Calculated properties

We ran binary-encounter-Bethe (BEB) theory on G0W0 levels//ωB97X-D3(BJ) on gaseous SbBr2(NH2) (name: amidodibromoantimony) (remark: not checked against measurements) and found that its total ionization cross section at an incident electron energy of 10 eV is 0.0153 Å², its total ionization cross section at an incident electron energy of 12 eV is 1.14 Å², its total ionization cross section at an incident electron energy of 15 eV is 3.88 Å², its total ionization cross section at an incident electron energy of 20 eV is 7.82 Å², its total ionization cross section at an incident electron energy of 30 eV is 12.6 Å² and its total ionization cross section at an incident electron energy of 50 eV is 15.8 Å².
We ran r²SCAN+rVV10 on the ligand transfer Cl* + Al(CH3)3 → CH3* + AlCl(CH3)2, which hands CH3 to the added Co atom (originally bonded to 4 Cl) on CoCl2(10-14) with one added CoCl2 unit (1.49 nm² cell) (remark: the saddle covers only part of the step) and found that its Bader charge of the reacting Co at the TS is 1.18 e, its Bader charge of the reacting Cl at the TS is -0.70 e, its Bader charge of the reacting Al at the TS is 2.39 e and its Bader charge of the reacting C at the TS is -0.73 e.
When the gas-phase silylation Co(EtCp)2 + SiH4 → Co(EtCp)(SiH3) + EtCpH (EtCpH: 1-ethylcyclopentadiene) is calculated with r²SCAN-D4//ωB97X-D3(BJ) (remark: not checked against measurements; the saddle lies below the separated products; part of the path wasn't followed, so the barrier may be higher), the enthalpy barrier at 298 K with respect to the free reactants on the doublet potential energy surface is 97.3 kJ mol⁻¹.
When HCOOH adsorbed on NH2/NH3-terminated GaN(0001), 3 NH2 and 1 NH3 per 4 top Ga atoms (coverage 0.95 per nm², intact) is calculated with RPBE-D3//r²SCAN+rVV10 (remark: not checked against measurements; the slab has an unscreened polarization field; at best metastable, as a reacted form is lower in r2SCAN+rVV10), the adsorption energy E_ads (negative = exothermic) is -0.56 eV.
When one impact of a neutral 25 eV Ar atom on monoclinic HfO2(-111) after fluorination to a coverage of 18.3 F/nm² (incident along the normal, on a line that passes 1.88 Å from F 1.8 Å above the top and 1.18 Å from F 1.2 Å above the top, slab at 0 K, at the moment of the greatest force on the projectile) is calculated with r²SCAN molecular dynamics (remark: one trajectory, not a mean), the force on the bombarding species is 16.8 eV/Å, the projectile–F nearest-neighbor distance is 1.72 Å and the projectile depth below the topmost host atom (negative if above) is -2.20 Å.
We ran HSE06 on r²SCAN geometries on a Ga atom (neighbours O at 1.88, 1.89 and 1.93 Å; H at 1.53 Å; nearest metal Ga at 2.87 Å; 1.53 Å from the defect) at an O vacancy holding one H (charge -1; as H on metal; the missing O was bonded to 3 Ga; nearest metals Ga at 1.7 Å, Ga at 1.7 Å, Ga at 1.7 Å, Ga at 3.5 Å and Ga at 3.7 Å) in a-InGaZnO (In:Ga:Zn = 1:4:1) (remark: such values missed their lab check; a learned potential made the glass; metals trap two of the electrons, and in HSE06 such forms are almost never as stable as charge +1) and found that its ⁷¹Ga C_Q is -35.9 MHz and its EFG asymmetry parameter η is 0.27.
When an In atom (bonded to 6 O at 2.10 to 2.29 Å) (the higher in coupling of 2 such) in amorphous In-Zn-O with In:Zn = 5:1 (defect-free, quenched sample 6) is calculated with HSE06 on r²SCAN geometries (remark: such values missed their lab check, which had only other elements; a learned potential made the glass; the sign means little, as η is near 1), the ¹¹⁵In NMR quadrupolar coupling parameter C_Q is 109 MHz.
We ran harmonic transition-state theory on RPBE//rev-vdW-DF2 on the reaction Rh(MeCp)(chd)* → Rh(MeCp)* + chd* on Rh(111) precovered with 1.3 (MeCp) per nm² (1.57 nm² cell, chd: 1,3-cyclohexadiene) (remark: the barrier may be too high, as the path starts above the reactants' lowest state; the saddle is mainly another motion than the bond's breaking; may be too fast, as any rise to the separated fragments isn't counted; the reactant is unbound in this method, so this means little) and found that its log10 of the forward rate constant in s⁻¹ at 200 °C is -4.8, its log10 of the forward rate constant in s⁻¹ at 300 °C is -1.8 and its log10 of the forward rate constant in s⁻¹ at 400 °C is 0.2.
We ran G0W0@ωB97X-D3(BJ)//ωB97X-D3(BJ) on gaseous TeH(OEt) (name: ethoxohydridotellurium) (remark: not checked against measurements) and found that its binding energy of occupied level 2 counted down from the HOMO, degenerate levels counted once is 10.5 eV, its binding energy of occupied level 3 counted down from the HOMO, degenerate levels counted once is 11.4 eV, its binding energy of occupied level 4 counted down from the HOMO, degenerate levels counted once is 12.4 eV, its binding energy of occupied level 5 counted down from the HOMO, degenerate levels counted once is 13.5 eV, its binding energy of occupied level 6 counted down from the HOMO, degenerate levels counted once is 13.7 eV and its binding energy of occupied level 7 counted down from the HOMO, degenerate levels counted once is 14.3 eV.
We ran r²SCAN+rVV10 on C/RuO2(110) (single adatom, bare surface) (remark: this method missed its lab check on barriers; the adatom is metastable, as it's lower once it enters or rearranges the surface; it may sink or react before it hops; the slab's magnetism may be an artefact) and found that its lowest hopping diffusion barrier is 2.174 eV.
When a C atom (in C6H20N4Ta; bonded to 3 H and N; one of 6 alike) of the adsorbed product of the step O-Ta(NMe2)4* + NH3 → O-Ta(NH2)(NMe2)3* + HNMe2 (earlier: Ta(NMe2)5 binds at O-H and loses NMe2 as HNMe2) on low-cristobalite SiO2 (101) facet terminated by single silanols at 4.9/nm² (coverage 0.61 per nm²) is calculated with PBEsol ΔSCF on r²SCAN+rVV10 geometries (remark: its lab check passed, but had no case like this; the product may have lower forms), the C 1s core ionization energy (relative to the vacuum level of the surface with no adsorbate, calibrated using one experimental peak) is 291.37 eV.
When Si-C bond breaking by aqueous N(CH3)4⁺ OH⁻ etchant in the Si(OH)F2-CH3 cluster model of low-k carbon-doped oxide (3 further explicit waters, etchant at 1 mol/L, its parts already together, associative path) is calculated with ωB97M-V/C-PCM//B3LYP-D4 (remark: this method missed its lab check; the change with temperature is unreliable), the per-bond log10 TST rate (rate in s⁻¹) for 1 M preassociated etchant at T = 80 °C is -8.7.